First-principles data

Calculations on the reaction Ru(tmm)(CO)3 → Ru(tmm)(CO)2* + CO (Ru(tmm)(CO)3 = tricarbonyl(trimethylenemethane)ruthenium) at a full inhibitor layer of (dimethylamino)trimethylsilane (bound by SiMe3(NMe2) → SiC3H9* + C2H6N*; 0.8 per nm²) on pristine amorphous HfO2 (A = 1.19 nm² per cell) with optB88-vdW//r²SCAN+rVV10 (remark: not checked against measurements; one patch of a glass that a learned potential made) yield a transition-state energy (relative to the separated reactants) of 0.48 eV, an activation barrier (from the adsorbed state) of 1.67 eV, a shift of the transition-state energy by the inhibitor (inhibited less uninhibited surface, each at its best site) of 0.35 eV, a reaction energy (from the separated reactants to the adsorbed products) of 0.08 eV and a reaction energy (from the separated reactants to the separated products) of 0.42 eV.
Calculations on the reaction Si(OH)(OtBu)3 → C12H27O4Si* + H* (by O-H scission, and then H2O leaves to the gas; Si(OH)(OtBu)3 = tris(tert-butoxy)(hydroxy)silane) at a full inhibitor layer of (dimethylamino)trimethylsilane (bound by SiMe3(NMe2) + H* → SiC3H9* + C2H7N; 2.8 per nm²) on a-SiO2 slab with 4.1 surface OH per nm² (1.45 nm² slab cell, gas phase at 10 Pa) with transition-state theory on r²SCAN+rVV10 (remark: not checked against measurements; a higher saddle may lie on the way; an unconfirmed saddle; one patch of a glass that a learned potential made; the slab has a lower form; with estimated vibrations) yield a log10 of the prefactor of the reaction from the adsorbed state in s⁻¹ (250 °C) of 12.5 and a log10 of the rate constant of the reaction from the adsorbed state in s⁻¹ (250 °C) of -14.1.
With rev-vdW-DF2//r²SCAN+rVV10, we obtain for dicarbonyl(methylcyclopentadienyl)(nitrosyl)molybdenum adsorbed on a full inhibitor layer of butanethiol (bound by BuSH → C4H9S* + ½ H2; 5.6 per nm²) on bare TiN(100) (1.78 nm² cell) (remark: not checked against measurements; the reference layer relaxed to a lower form) a molecular adsorption energy (negative if bound) of -0.38 eV.
With r²SCAN+rVV10, we obtain for the reaction HfCp2Me2 → C12H15Hf* + H* (by C-H scission; HfCp2Me2 = bis(cyclopentadienyl)dimethylhafnium) at a full inhibitor layer of bis(dimethylamino)dimethylsilane (bound by SiMe2(NMe2)2 → SiC6H17N2* + ½ H2; 1.9 per nm²), less one molecule per cell, on clean Ru(0001) (A = 1.57 nm² per cell) a reacting C-H distance at the transition state of 1.45 Å, a reacting H-Ru distance at the transition state of 1.69 Å and a reacting C-Ru distance at the transition state of 2.10 Å.
Calculations on the reaction HfCp2Me2 → Hf(C5H5)2Me* + Me* (HfCp2Me2 = bis(cyclopentadienyl)dimethylhafnium) at a full inhibitor layer of aniline (bound by aniline → C6H6N* + ½ H2; 2.7 per nm²), less one molecule per cell, on clean W(110) (1.48 nm² slab cell, gas phase at 10 Pa) with transition-state theory on r²SCAN+rVV10 (remark: not checked against measurements; a lower path may exist; with estimated vibrations) yield a Arrhenius activation energy of the reaction from the adsorbed state (250 °C) of 0.76 eV, a log10 of the prefactor of the reaction from the adsorbed state in s⁻¹ (250 °C) of 10.0, a log10 of the rate constant of the reaction from the adsorbed state in s⁻¹ (250 °C) of 2.6, a log10 of the reverse rate constant in s⁻¹ (250 °C) of 4.8 and a log10 of the forward rate per site in s⁻¹, ignoring the reverse reaction (250 °C) of -1.6.